{"compound": "L10 MgIn", "system": "(110) surface, 9.1 Å thick film", "method": "DFT-PBEsol", "remark": "doubtful: the k-mesh, or the interpolation on it, may be too coarse", "mean density of states in a window of roughly ±0.2 eV centred on EF [states/eV per atom]": 0.529}